{"compound": "In3MgCa2Sr2", "space_group": "R3m", "method": "DFT-LDA", "remark": "doubtful: it includes the strain energy of another functional's geometry", "formation energy [eV per atom]": -0.45}
{"compound": "AlAg8 (100)", "space_group": "I4/mmm", "system": "8.5 Å film", "method": "HISS", "work function [eV]": 4.15}
{"compound": "nickel orthosilicate", "space_group": "Fd-3m", "system": "Ag(Ni) defect, 1 in 8", "method": "HISS", "calculated gap between filled and empty levels [eV]": 2.350, "net spin moment of the cell [μB]": 15, "largest spin moment on one atom [μB]": 1.773}
{"compound": "wurtzite AlAs", "space_group": "P63mc", "system": "(11-20) surface, 10.0 Å film", "method": "HSE06@PBE", "calculated smallest direct gap [eV]": 2.532, "experiment": "bulk AlAs (F-43m): smallest direct gap = 3.13 eV"}